Simulation summary

Task: estimate the rev-vdW-DF2 result for CH2OH adsorbed on Ru(0001) precovered with 1.3 hfac per nm² (1.59 nm² cell, hfac: hexafluoroacetylacetonate).
Answer: closest C(ads)–Ru(surf) contact 2.16 angstrom, closest O(ads)–Ru(surf) contact 2.18 angstrom, longest C-H bond length in the adsorbate 1.14 angstrom, length of the C–O bond in the adsorbed state 1.46 angstrom and length of the O–H bond in the adsorbed state 0.99 angstrom